Calculated properties

Calculations on an intermediate in the gas-phase exchange of ligands between RhF6 and SiH2I2 to give RhF5I and SiH2FI (multiplicity 4, sole reacting bonds old Rh-F and new Si-F) with ωB97X-D3(BJ) yield a r(Si–F) for the bond made in the reaction of 1.66 Å and a silicon-fluorine bond order from Mayer analysis for the bond that the reaction forms of 0.83. With RPBE, we obtain for NiAl (space group Pm-3m) (pure shear stress on the (112) plane in the [11-1] direction) (remark: not checked against measurements; in r2SCAN an instability sets in before the peak) a γ_eng at τ_peak of 28 %. With LDA, we obtain for single-layer SnS-type SiGeTe2 with upper Si/Te and lower Ge/Te atoms (zero polar displacement, clamped to the polar-phase cell) (remark: not checked against measurements; the gap closes, so it's sensitive to the k-mesh) an energy referenced to the polar state of 27.49 meV per 4-atom cell. Calculations on the Vac_C–N_C pair in 4H-SiC (h and k C sites, moment 0 μB for q = +3 and 1 μB for q = +2, metastable structure for q = +2) with r2SCAN (remark: the pair isn't bound at some charges; this method missed its lab check) yield a trap level E_t − E_v (3+/2+) of 0.71 eV and a trap depth E_c − E_t (3+/2+) of 1.89 eV. Calculations on the transition state of the gas-phase reaction CoCp2 + Si(NH2)4 → Co(NH2)Cp + Si(NH2)3(cyclo[CHCHCHCHCH]) (quartet path; second reactant: a molecular model of an amino group; surface modeled: silicon nitride) with ωB97X-D3(BJ) (remark: another of the model's groups binds in the highest saddle, which may lie too low) yield a breaking Co–C bond length of 2.82 Å, a Co–C Mayer BO (bond being broken) of 0.12, a breaking Si–N bond length of 1.81 Å, a Si–N Mayer BO (bond being broken) of 0.91, a forming Co–N bond length of 2.09 Å and a Mayer bond order (MBO) of the Co–N bond being formed of 0.47. Calculations on the etch reaction LaCl3(s) + 2 SMe2(g) → LaCl3(SMe2)2(g) of LaCl3 (bulk) (space group P63/m) with RPBE//r²SCAN+rVV10 (remark: only r2SCAN+rVV10 has a lab check's verdict) yield an overall reaction energy per atom removed of 0.27 eV. With r2SCAN, we obtain for an O vacancy with added 2 F near the interface of amorphous La2O3 on amorphous HfO2 (0.5 Å into the amorphous HfO2 from interface 1) (remark: one site in one model; a lower structure may be missing; includes a wider rearrangement of the stack; not checked against measurements) a DFT reaction energy of passivation against F2 molecules, E_F at mid-gap in amorphous La2O3 (negative values exothermic) of -9.96 eV and a passivation energy, 2 HF in and H2 out, exothermic < 0, Fermi level at amorphous La2O3 mid-gap of -4.33 eV. Calculations on the gas-phase abstraction Nb((CH3)3CN)(N(CH3)2)3 + OH → Nb((CH3)3CN)(CH3NCH2)(N(CH3)2)2 + H2O with ωB97X-D3(BJ) yield a charge on Nb in the first product from Hirshfeld population analysis of 0.78 e, a distance between the newly bonded O and H atoms in the second product of 0.96 Å, a Mayer bond order between the newly bonded O and H atoms in the second product of 1.00 and a Hirshfeld charge of the oxygen atom in the second product of -0.33 e. With HSE06 ΔSCF, we obtain for an As atom (bonded to 1 Al at 2.33 Å and 2 Ga at 2.38 to 2.41 Å; 3.8 Å from the defect's centre; 1.1 Å into the GaAs from the interface) at an As dangling bond (backed by two Ga) (charge -1; 0.5 Å into the GaAs from the interface) in a stack of overlayer of Al2O3 on (001)-oriented GaAs terminated by arsenic atoms (remark: atoms' shifts narrowly missed their lab check; one small model of the interface) an As 3d XPS chemical shift relative to the average binding energy inside defect-free GaAs of -1.03 eV. With r²SCAN on HSE06 geometries, we obtain for the N_O–Ge_Al pair in alpha-Al2O3 (charge -1, spin 1/2, about C1 symmetry, nucleus: Al with 6 O at 1.84 to 2.00 Å, 3.42 Å from the atom with the most spin) (remark: this charge is never the stable one) an e²qQ/h of ²⁷Al of -4.22 MHz and a local spin population from Voronoi analysis of 0.004 electrons. Calculations on the reaction MeOH → OMe* + H* (dissociative adsorption) on pristine α-quartz SiO2(0001) reconstructed to close the surface with siloxane bridges (simulation cell of area 1.44 nm²) with r²SCAN+rVV10 (remark: not checked against measurements) yield a ΔE from the isolated reactants to the product at the lowest-energy site found of -0.78 eV. Calculations on a Si atom (bonded to 4 O at 1.61 to 1.64 Å; 4.2 Å from the defect's centre; 2.5 Å into the amorphous SiO2 from the interface at the Si face (0001) of 4H-SiC) at a regular C-C bond with added F (charge +1; 0.2 Å into the 4H-SiC from the interface at the Si face (0001) of 4H-SiC) in a stack of SiO2 on the polar faces of 4H-SiC (model 4) with PBEsol ΔSCF on HSE06 geometries (remark: atoms' shifts narrowly missed their lab check; one small model of the interface; the passivant doesn't stay bonded at the defect; a bond of the stack has broken; the named bond stays whole, and another breaks; the frozen core made Si's shifts 12% too large in test molecules) yield an E_B(Si 2p, with defect) − E_B(Si 2p, same atom without defect) of 0.26 eV, a Si 2p initial-state shift referenced to the same atom without the defect of 0.28 eV and a final-state relaxation contribution to the Si 2p BE shift vs. the same atom with no defect of -0.02 eV.